Zn3In2Se6 (R3)
functional: r²SCAN+rVV10
theoretical Kane parameter Ep for the transition across the lowest direct bandgap: 2.51 eV

SrSbO3 (P21/c)
functional: DFT-r2SCAN
theoretical Kane parameter Ep for the transition across the lowest direct bandgap: 2.37 eV

Ba3In2UO9 (P-3m1)
functional: r²SCAN+rVV10
theoretical Kane parameter Ep for the transition across the lowest direct bandgap: 0.00 eV

K5InB6O12 (C2)
functional: DFT-r2SCAN
theoretical Kane parameter Ep for the transition across the lowest direct bandgap: 1.09 eV

Tl2BaS2 (R-3m)
functional: r²SCAN+rVV10
theoretical Kane parameter Ep for the transition across the lowest direct bandgap: 1.19 eV
theoretical blueshift of the optical absorption onset from the electronic band gap: 0.46 eV

Hf2TaO2N3 (Cmcm)
functional: DFT-r2SCAN
theoretical Kane parameter Ep for the transition across the lowest direct bandgap: 1.44 eV

NaNbTe2 (R3m)
functional: r²SCAN+rVV10
theoretical Kane parameter Ep for the transition across the lowest direct bandgap: 1.85 eV

KZnP (P63/mmc)
functional: r²SCAN+rVV10
theoretical Kane parameter Ep for the transition across the lowest direct bandgap: 4.65 eV

B3AsSe3S3 (Pa-3), gap: HSE06, wavelength: 589, thickness: 500
functional: DFT-r2SCAN
theoretical Kane parameter Ep for the transition across the lowest direct bandgap: 0.00 eV

Rb2NaGaSb2 (Ibam)
functional: r²SCAN+rVV10
theoretical Kane parameter Ep for the transition across the lowest direct bandgap: 0.00 eV

NbNBr2 (P21/m)
functional: r²SCAN+D4
theoretical Kane parameter Ep for the transition across the lowest direct bandgap: 0.00 eV

Sr2MgWN4 (I-4)
functional: DFT-r2SCAN
theoretical Kane parameter Ep for the transition across the lowest direct bandgap: 0.81 eV

CsSnBr3 (Cmcm)
functional: r²SCAN+rVV10
theoretical Kane parameter Ep for the transition across the lowest direct bandgap: 4.03 eV

NaCuCO3 (P21/m), gap: HSE06, wavelength: 589, thickness: 500
functional: DFT-r2SCAN
theoretical Kane parameter Ep for the transition across the lowest direct bandgap: 0.00 eV

KB5C (Pnma)
functional: r²SCAN+rVV10
theoretical Kane parameter Ep for the transition across the lowest direct bandgap: 0.14 eV

LiBaSb (P63/mmc)
functional: r²SCAN+rVV10
theoretical Kane parameter Ep for the transition across the lowest direct bandgap: 2.95 eV